{"formula": "hydroxylated hexagonal La2O3(0001), with 10.0 OH per nm²", "case": "C atom (in C2H3O2; bonded to 3 H and C) of reacted acetic acid (split into C2H3O2 (on La) and H (on O)), coverage 0.83 per nm²", "xc": "HSE06 ΔSCF on r2SCAN+rVV10 geometries", "remark": "not checked against measurements; one of several forms of this termination; the surface is metastable, as it has a lower form; other products may be lower; a little less sure, as it converged slowly", "C 1s binding energy shift relative to C bonded to 3 H and C in gas-phase AcOH [eV]": -2.13}
{"formula": "Mo(110) surface with a 1/2 ML (2×1) oxygen overlayer in threefold sites", "case": "C atom (in C11H19O2; bonded to H and 2 C) of reacted 2,2,6,6-tetramethyl-3,5-heptanedione (enol) (split into C11H19O2 (on Mo) and H (on O)), at a coverage of 0.55/nm²", "xc": "RPBE ΔSCF on r2SCAN+rVV10 geometries", "remark": "not checked against measurements; other products may be lower", "core-level C 1s binding-energy shift (relative to C bonded to H and 2 C in gaseous Hthd, after adding the adsorbate-free surface's work function) [eV]": -0.75}
{"formula": "amorphous Al2O3 bearing 7.2 fluorine atoms per square nanometer", "case": "C atom (bonded to 3 H and C; one of 2 alike) of intact adsorbed acetylacetone (enol), at a coverage of 0.90/nm²", "xc": "r2SCAN ΔSCF on r2SCAN+rVV10 geometries", "remark": "not checked against measurements; one small patch, and a learned potential made the glass; the surface is metastable, as it has a lower form", "core-level shift of C 1s with respect to the C bonded to 3 H and C in gaseous acetylacetone, averaged over 2 such atoms [eV]": 0.54, "initial-state part of the C 1s shift (relative to C bonded to 3 H and C in gaseous Hacac, a mean over 2 such atoms) [eV]": 1.31, "final-state (screening) part of the C 1s shift (relative to C bonded to 3 H and C in gaseous Hacac, a mean over 2 such atoms) [eV]": -0.77}
{"formula": "hydroxylated (-111) facet of m-HfO2 bearing 2.3 terminal and 2.3 bridging OH groups plus 2.3 adsorbed H2O per nm²", "case": "C atom (bonded to 3 H and C; C-C 1.49 Å) of intact adsorbed acetylacetone (enol), at a coverage of 0.76/nm²", "xc": "HSE06 ΔSCF on r2SCAN+rVV10 geometries", "remark": "not checked against measurements; at best metastable, as a reacted form is lower", "shift in carbon 1s binding energy from that of carbon bonded to 3 H and one C and lying 1.50 Å from its heavy neighbour in gaseous acetylacetone (Hacac) [eV]": -0.47}
{"formula": "α-cristobalite SiO2(101) slab with single (Q3) silanols at a coverage of 4.9 nm⁻²", "case": "C atom (in a molecule with no bond to the surface; bonded to 2 H, C and Ru) of intact adsorbed RuCpEt(CO)2, at a coverage of 0.61/nm²", "xc": "HSE06 ΔSCF on r2SCAN+rVV10 geometries", "remark": "not checked against measurements", "core-level C 1s binding-energy shift (relative to C bonded to 2 H, C and Ru in gaseous RuCpEt(CO)2) [eV]": 0.24}
{"formula": "SiO2 on the polar faces of 4H-SiC", "case": "C atom (bonded to 3 Si at 1.78 to 1.79 Å; 1.9 Å from the defect's centre; 6.4 Å into the 4H-SiC from the interface at the Si face (0001) of 4H-SiC) at a Si vacancy (charge -2; 5.8 Å into the 4H-SiC from the interface at the Si face (0001) of 4H-SiC) in a stack", "xc": "HSE06 ΔSCF", "remark": "atoms' shifts narrowly missed their lab check; one small model of the interface", "C 1s core-level shift relative to the same atom in the defect-free structure [eV]": -2.66}
{"formula": "β-Si3N4(0001) surface with 6.0 NH2 and 6.0 NH groups per nm²", "case": "C atom (in C6H23HfN6Ti; bonded to 3 H and N; one of 6 alike) of the adsorbed product of the step Hf-N-H* + Ti(NMe2)4 → Hf-N-Ti(NMe2)3* + HNMe2 (earlier: HfCl4 binds at N-H and loses Cl as HCl, then NH3 replaces the grafted group's Cl with NH2, releasing HCl (three times)), at a coverage of 0.67/nm²", "xc": "r2SCAN ΔSCF on r2SCAN+rVV10 geometries", "remark": "not checked against measurements; the product may have lower forms", "core-level C 1s binding-energy shift relative to C bonded to 3 H and N in gaseous Ti(NMe2)4, a mean over 8 such atoms [eV]": -1.84, "initial-state part of the C 1s shift (relative to C bonded to 3 H and N in gaseous Ti(NMe2)4, a mean over 8 such atoms) [eV]": -0.94, "final-state (screening) part of the C 1s shift (relative to C bonded to 3 H and N in gaseous Ti(NMe2)4, a mean over 8 such atoms) [eV]": -0.90}
{"formula": "bare Ru(0001)", "case": "C atom (in C6H5S; bonded to H and 2 C, and to Ru of the surface; C-C 1.44 Å, C-surface Ru 2.18 Å; one of 2 alike) of reacted PhSH (split into C6H5S (on Ru) and H (on Ru)), coverage 0.99 per nm²", "xc": "r2SCAN ΔSCF on r2SCAN+rVV10 geometries", "remark": "not checked against measurements; other products may be lower", "core-level C 1s binding-energy shift (relative to C bonded to H and 2 C in gaseous PhSH, C-C 1.39 Å, the higher in binding energy of 2 such, after adding the adsorbate-free surface's work function) [eV]": -1.12, "initial-state part of the C 1s shift (relative to C bonded to H and 2 C in gaseous PhSH, C-C 1.39 Å, the higher in binding energy of 2 such, after adding the adsorbate-free surface's work function) [eV]": 1.59, "final-state (screening) part of the C 1s shift (relative to C bonded to H and 2 C in gaseous PhSH, C-C 1.39 Å, the higher in binding energy of 2 such, after adding the adsorbate-free surface's work function) [eV]": -2.71}
{"formula": "4H-SiC", "sg": "#186", "case": "vanadium-for-silicon substitution next to the hydrogen interstitial, 4H polytype, charge +2, on the Si site with 4 C at 1.88 to 1.89 Å, atom: C with 1 H at 1.09 Å and 3 Si at 1.87 Å, 1.1 Å from the defect", "xc": "HSE06 ΔSCF on r2SCAN geometries", "remark": "such values missed their lab check; it made C-H's shift too negative", "C 1s core-level shift relative to the same site in the perfect crystal [eV]": 0.98, "C 1s core-level shift with respect to the site-averaged pristine bulk value [eV]": 1.00}
{"formula": "hydroxylated monoclinic ZrO2 (001) facet with 7.5 μ-OH groups per nm²", "case": "C atom (in C12H29N3Ta; bonded to N and 3 C) of the adsorbed product of the step O-H* + Ta(NtBu)(NEt2)3 → O-Ta(NtBu)(NEt2)2* + HNEt2, at a coverage of 0.93/nm²", "xc": "HSE06 ΔSCF on r2SCAN+rVV10 geometries", "remark": "not checked against measurements; the product may have lower forms", "core-level C 1s binding-energy shift (relative to C bonded to N and 3 C in gaseous Ta(NtBu)(NEt2)3) [eV]": -0.28}